Simulation summary

| Compound | Symmetry | Case | Theory | Remark | Result |
|---|---|---|---|---|---|
| Nd-doped anatase TiO2 with 1 Nd on the Ti sublattice and 1 H at interstitial sites per 16 f.u. | - | relaxed to zero stress, lowest-energy configuration sampled | r2SCAN+rVV10 | this method missed its lab check; the rutile cell is partly reconstructed; the rutile cell can't hold a distortion that may lower it; these methods wrongly put other TiO2 phases below rutile | ΔE_tot w.r.t. the rutile-type phase 5.3 meV per formula unit |
| HfO2 (polar orthorhombic Pca2₁) doped with Ba on 6.25% of the cation sublattice and charge-balanced by vacancies on 3.12% of O sites | - | (111) film, -2% biaxial strain, Hf30Ba2O62 SQS cell, single domain, axis 1 = long axis, axis 3 ∥ P (fluorite reference) | DFT (LDA) | not checked against measurements | elastic stiffness C11 414 GPa; elastic stiffness C22 341 GPa; elastic stiffness C33 333 GPa; elastic stiffness C23 113 GPa; elastic stiffness C13 133 GPa; elastic stiffness C12 166 GPa |
| isolated Ni adatom on Cu(111) under 1.5% biaxial compressive strain | - | - | DFT-PBEsol | the same calculation in r2SCAN+rVV10 missed its lab check on metal adatoms; functionals disagree on its spin | adatom adsorption energy, E_ads = E(slab+atom) − E(slab) − E(atom) -3.617 eV |
| orthorhombic Hf0.5Zr0.5O2(100) film on an amorphous SiO2 substrate | - | Hf atom (bonded to 5 O at 1.97 to 2.24 Å and 1 N at 2.16 Å; bonded to the added N; 1.5 Å into the orthorhombic Hf0.5Zr0.5O2 from the interface) at an O vacancy with added N (charge +3; spin moment 2 μB; 0.1 Å into the orthorhombic Hf0.5Zr0.5O2 from the interface) in a stack | r2SCAN ΔSCF on HSE06 geometries | atoms' shifts narrowly missed their lab check; one small model of the interface; the alloy is an ordered stand-in; the mean of any spin-split line; includes a wider rearrangement of the stack; atoms move off their sites; the frozen core made Hf's shifts 21% too large in test molecules | Hf 4f core-level binding-energy shift relative to the mean line inside the defect-free orthorhombic Hf0.5Zr0.5O2 0.64 eV |
| Ge(100)-(2×1) with one OH and one H coadsorbed on each dimer in a non-alternating arrangement along the row | - | surface Ge atom (bonded to H and 3 Ge; 1.6 Å below the adsorbate-free surface's top heavy atom) beside reacted SiH2Cl2 (split into Cl2H2OSi (with OH from the slab, with no bond to the surface) and H (on Ge)), adsorbed at an areal density of 0.78/nm² | r2SCAN on r2SCAN+rVV10 geometries | other products may be lower | Ge Bader charge (ground state) 0.31 e; net Bader charge of the core-ionized germanium atom, core-hole charge included 0.00 e |
| amorphous InGaZnO4 with an amorphous Al2O3 overlayer | - | W on Ga's site with added F (charge +2; at the interface; nearest its centre are O at 1.7 Å, F at 1.7 Å and W at 1.7 Å) in a stack | PBEsol on HSE06 geometries | atoms' shifts narrowly missed their lab check; one small model of the interface; includes a wider rearrangement of the stack; atoms move off their sites | initial-state contribution to the defect-induced Al 2p binding-energy shift of an atom 3.5 Å from the defect's center 0.32 eV; initial-state contribution to the defect-induced O 1s binding-energy shift of an atom 3.6 Å from the defect's center 0.74 eV; defect-induced ΔEB(O 1s) (initial state, one atom 3.8 Å from the defect center, lower of 2 distinct values there) 0.42 eV; change in O 1s binding energy on introducing the defect (initial-state model, single atom, higher in value of 2 kinds of site 3.8 Å from the defect centre) 0.48 eV; initial-state contribution to the defect-induced O 1s binding-energy shift of an atom 4.1 Å from the defect's center 0.35 eV |
| cubic Sc2O3 | Ia-3 | complex formed by Zr on the Sc site and N on the O site, charge 0, on the Sc site with 6 O at 2.08 to 2.16 Å, atom: N with 1 Zr at 2.02 Å and 3 Sc at 2.08 to 2.16 Å, part of the defect | PBEsol ΔSCF on r2SCAN geometries | such values missed their lab check | N 1s binding energy minus that of nitrogen substituting for oxygen in charge state -1 0.59 eV |
| borosilicate glass with four B to 15 Si (modelled as Si30B8O72) | - | reaction Si-O + HCl → Si-Cl + H-O of one molecule with one Si-O bond, at one 1.62 Å bond picked as typical, with the attacked Si bonded to 4 O, and the leaving O to 2 Si at an angle of 130° to the bond | r2SCAN+rVV10 | the glass is a bond-switching model | zero-point energy correction to the pre-reaction complex energy (relative to the free gas and the empty glass) 0.07 eV; ΔE_ZPE for the reaction (starting from the free gas and the empty glass) 0.15 eV |
| the reaction SiH2I2* → SiHI2* + H* on Co/Si-terminated CoSi(100) precovered with 1.9 (Cp) per nm² | - | 1.56 nm² cell | optB88-vdW//rev-vdW-DF2 | the same calculation in rev-vdW-DF2 missed its lab check on clean surfaces' barriers; the clean surface's cell may differ in width; the clean surface's value is doubtful | ETS(covered) − ETS(clean), both relative to the gas phase -0.21 eV |
| amorphous Al2O3 with an amorphous ZrO2 overlayer | - | O atom (bonded to 3 Zr at 2.12 to 2.21 Å; 1.9 Å from the defect's centre; 3.3 Å into the amorphous ZrO2 from the interface) at an O vacancy (charge 0; 4.2 Å into the amorphous ZrO2 from the interface) in a stack | hybrid DFT (HSE06) | one small model of the interface; includes a wider rearrangement of the stack | IAO-derived net atomic charge q(O) in the ground state -0.82 e |
| AlN | - | complex formed by Zr on the Al site and B on the Al site, charge 0, spin 1/2, about C1 symmetry, nucleus: N with 4 Al at 1.90 to 1.92 Å, 3.5 Å from the atom with the most spin | hybrid DFT (HSE06) | - | atomic p spin population ρp (PAW sphere) 0.005 electrons |
| bare Co(0001) | - | surface Co atom (bonded to 9 Co, and to Cl of the adsorbate; 0.1 Å above the adsorbate-free surface's top heavy atom; one of 4 alike) beside intact adsorbed HfCp2Cl2, coverage 1.19 per nm² | r2SCAN ΔSCF on r2SCAN+rVV10 geometries | its lab check passed, but had no case like this; about the mean of a spin-split line | Co 2p3/2 CLS relative to the substrate component -0.13 eV; initial-state Co 2p3/2 chemical shift referenced to the substrate signal -0.17 eV; Co 2p3/2 core-level shift from the substrate line (final-state part only) 0.04 eV |
| the reactant complex of the gas-phase ligand exchange Ta((CH3)3CN)(N(CH3)2)3 + AlH(CH3)2 → TaH((CH3)3CN)(N(CH3)2)2 + Al(N(CH3)2)(CH3)2 | - | singlet | PW6B95-D3(BJ)//ωB97X-D3(BJ) | not checked against measurements | ΔH_298 with respect to the isolated reactants -163.1 kJ/mol |
| aqueous cleavage of the In-N bond of InCl2(H2O)-NHIn(OH)2(H2O) (a cluster model of InN) by H2O2 (keeping its O-O bond) | - | 3 additional explicit water molecules, 1 M etchant, pathway in which the metal first binds the incoming group | r2SCAN-D4/SMD//B3LYP-D4 | this method missed its lab check; the metal has fewer neighbors than in many solids, so may react far more easily than its film; the metal may hold too few waters; ωB97M-V's barriers on metals are below measured ones; forms with a further bridge, which can be much lower, were left out | ΔG‡(25 °C, largest rise from reactants or any earlier minimum) 59.0 kJ/mol; lg(k/s⁻¹) per bond from Eyring theory at 25 °C and c(etchant) = 1 mol/L 2.5 |
| W(NtBu)2(NMe2)2 adsorbed on bare Pt(111) | - | intact molecule, surface coverage 0.60 nm^-2 | vdW-DF2 | - | shortest W_ads–Pt_surf bond distance 2.70 Å |
| Al/Nb-codoped HfO2 in the antipolar Pbca phase, 6.25 cation% Al and 6.25 cation% Nb | - | film constrained in plane to the (001) net of the polar phase, biaxially strained by 0%, own lowest-energy orientation, alloy modeled by one Hf28Al2Nb2O64 SQS | DFT-PBEsol | not checked against measurements | ΔE vs. polar Pca21 film 7.8 meV per formula unit |
| t-Hf0.5Zr0.5O2 (001) slab in vacuum (P42/nmc, 6 cation layers) | - | planes indexed in a 3.6 × 3.6 × 5.2 Å lattice, alternating hafnium and zirconium planes, 2 F replacing oxygen at each of 1 site(s) per 26 Å² per face | one-shot HSE06 on r2SCAN+rVV10 orbitals and geometries | not checked against measurements; the film left that phase as it relaxed, and what it became depends on the search; the bare film is only metastable | substitution energy per O replaced with 2 F, relative to the clean slab, with HF as reactant and H2O as by-product (negative if exothermic) -2.786 eV |
| one Cl atom on free-standing graphene with a single C vacancy whose 3 rim atoms are replaced by N | - | saddle-point configuration for penetration | r2SCAN+rVV10 | bonds of the sheet break open | largest harmonic wavenumber from the guest-only partial Hessian (sheet frozen) 505 cm-1; 2nd highest harmonic normal-mode frequency of the guest with all host atoms fixed 411 cm-1; 3rd highest harmonic vibrational frequency of the guest (sheet fixed) 199 cm-1 |
| ZnO(0001) (wurtzite, hydroxylated, 5.6 bridging OH/nm²) | - | Sn atom (in I3Sn; bonded to 3 I, and to 2 O of the surface) of the adsorbed product of the step O-H* + SnI4 → O-SnI3* + HI, adsorbed at an areal density of 0.92/nm² | HSE06 ΔSCF on r2SCAN+rVV10 geometries | not checked against measurements; the slab has an unscreened polarization field; the product may have lower forms; less sure, as electrons probably drifted into a level that the hole pulls down | shift in Sn 3d5/2 core ionisation energy relative to tin attached to 4 I in SnI4 gas -3.36 eV |
| amorphous Ga-Zn oxide (Ga:Zn = 1:5) | - | Zn atom (bonded to 4 O at 1.94 to 2.07 Å), defect-free, quenched sample 6 | r2SCAN with semicore states | such values missed their lab check; a learned potential made the glass; the sign means little, as η is near 1 | ⁶⁷Zn quadrupolar coupling constant C_Q -16.5 MHz |
| amorphous Ga-Zn-O with Ga:Zn = 5:1 | - | O atom (bonded to 4 Ga; to 3 Ga without the defect; 2.82 Å from the defect) at interstitial H (charge -1; as H on metal; nearest metals Ga at 1.6 Å, Zn at 2.0 Å, Ga at 3.1 Å, Zn at 3.1 Å and Zn at 3.2 Å) | DFT (r2SCAN) | such values missed their lab check; a learned potential made the glass; usually not the lowest form at this charge; includes a lasting rearrangement of the glass | ¹⁷O quadrupolar coupling constant C_Q 2.32 MHz; electric-field-gradient (EFG) asymmetry η 0.38 |
| a-InGaZnO (In:Ga:Zn = 1:4:1) | - | O atom (bonded to 3 Ga; 3.06 Å from the defect) at interstitial H (charge -1; as a hydroxyl; nearest metals Ga at 2.4 Å, Ga at 2.4 Å, Ga at 2.5 Å, In at 2.6 Å and Ga at 2.8 Å) | HSE06 on r2SCAN geometries | such values missed their lab check; a learned potential made the glass; metals trap two of the electrons, and in HSE06 such forms are almost never as stable as charge +1; includes a lasting rearrangement of the glass | ¹⁷O quadrupolar coupling constant C_Q 6.29 MHz |
| RuSi | Pm-3m | Mo in solid solution, chemical potentials bounded by the elemental phases or spontaneous vacancy formation, competing compounds not considered | optB86b-vdW on r2SCAN geometries | the same calculation in r2SCAN missed its lab check; may not be converged with the cell's size; this route is in doubt | Ru-rich equilibrium activation enthalpy of diffusion via V_Ru, with its most stable site as the zero of energy 4.78 eV; Si-rich equilibrium activation enthalpy of diffusion via V_Ru, with its most stable site as the zero of energy 4.18 eV |
| GaN | - | complex formed by F in an interstitial position and Mn on the Ga site, charge +1, spin 1, about Cs symmetry, nucleus: Ga with 4 N at 1.93 to 2.01 Å, 3.24 Å from the atom with the most spin, mean of 2 alike | PBEsol on HSE06 geometries | may be spin-contaminated; the isotropic part lacks core polarization | gallium-69 contact hyperfine constant 26.3 MHz; ⁶⁹Ga anisotropic hyperfine parameter b (A∥ = a + 2b) 2.47 MHz |
| amorphous phase of La2Si2O7 | - | reaction Si-O + CH3OH → Si-OCH3 + H-O of one molecule with one Si-O bond, at a typical Si–O–Si linkage of 118°, breaking bond 1.66 Å, target Si bonded to 4 O, leaving O to 2 Si | r2SCAN+rVV10 | barely checked against measurements; a learned potential made the glass; other bonds change too; probably about 0.2 eV too low, to judge by coupled cluster on molecules; the search is unsure in glasses with a metal; includes the molecule's move from another atom, where it may react more easily | ETS − E(lowest state of the molecule beside the bond) 1.25 eV |
| gas-phase ligand exchange between Rh(CH3)F5 and Al(CH3)3 to form Rh(CH3)2F4 and Al(CH3)2F | - | - | ωB97M-V//ωB97X-D3(BJ) | not checked against measurements; a species has a lower, rearranged form; a species is a high-lying quartet, not what would really form | ΔrH(298 K) -392.5 kJ/mol; ΔG of reaction at 100 °C and 1 bar -387.0 kJ/mol; ΔG of reaction at 200 °C and 1 bar -385.7 kJ/mol; ΔG of reaction at 300 °C and 1 bar -384.5 kJ/mol; ΔG of reaction at 400 °C and 1 bar -383.2 kJ/mol |
| α-cristobalite SiO2(101) with 2.4 OSiMe3 and 2.4 OH per nm² | - | band of the C-H stretch of CH3 bonded to Si (one mode per cell) at the reacting site after the step O-H* + HfCl4 → O-HfCl3* + HCl, 1.6 nm² cell | r2SCAN+rVV10 | not checked against measurements; one of several forms of this termination; the product may have lower forms | per-cell infrared absorption intensity for light polarized normal to the surface 0.6 km/mol |
| amorphous SiO2 on amorphous InGaZnO4 (model 2) | - | Si atom (bonded to 1 F at 1.57 Å and 3 O at 1.59 to 1.61 Å; bonded to the added F; 3.7 Å into the amorphous SiO2 from the interface) at an O vacancy with added 2 F (charge 0; 5.3 Å into the amorphous SiO2 from the interface) in a stack | hybrid DFT (HSE06) | one small model of the interface | IAO-derived net atomic charge q(Si) in the ground state 1.89 e |
| first transition state in the aqueous cleavage of the Si-O bond of Si(CH3)(OH)2-OSiH3 (a cluster model of a low-k organosilicate) by acid hydrolysis with H3O⁺ | - | 1 further explicit water, etchant at 1 mol/L, associative path; at this point: Si-O forms and H transfer | ωB97M-V/SMD//B3LYP-D4 | - | Si-O Wiberg bond order (bond to the leaving group) 0.49; IAO charge on the central Si atom 1.81 e; leaving-oxygen IAO charge -0.85 e; WBI(Si–O, forming) 0.20 |
| Ru(0001) (clean) | - | band of the O-C stretch of CH3 bonded to O (one mode per cell) at the reacting site before the step OMe* → H2C=O* + H* (earlier: OMe is adsorbed alone), A_cell = 1.0 nm² | r2SCAN+rVV10 | - | mean length of the bonds involved in the stretch 1.432 Å; Cartesian spring constant between the bonded atoms along the internuclear axis 17.1 eV/Å² |
| amorphous InGaZnO4 quenched at 3 K/ps | - | O atom (bonded to 1 In and 3 Zn; 3.30 Å from the defect) at interstitial H (charge -1; as a hydroxyl; nearest metals Zn at 2.5 Å, In at 2.5 Å, Zn at 2.5 Å, In at 2.6 Å and Zn at 2.6 Å) | HSE06 on r2SCAN geometries | such values missed their lab check; a learned potential made the glass; it may ionize in a larger cell; metals trap two of the electrons, and in HSE06 such forms are almost never as stable as charge +1; includes a lasting rearrangement of the glass | ¹⁷O quadrupolar coupling constant C_Q 4.38 MHz |
| wurtzite Zn0.67Mg0.33O with Si on 4.17% of the cation sites and compensating vacancies on 4.17% of the cation sites | - | stress-free, one quasi-random Zn28Mg16Si2O48 cell, lowest unconstrained path found for polarization reversal in 48 formula units | DFT (LDA) | not checked against measurements | ΔEsw (switching barrier) 22.7 meV per formula unit |